We ran SevenNet-0 (machine-learned potential) on Bi4Se3O4 (space group Amm2) (-3.6% biaxial strain in the (010) plane, other dimensions held) and found that its elastic strain energy is 24.69 meV atom⁻¹ and its half-trace of the in-plane stress tensor (compression negative) is -5.776 GPa.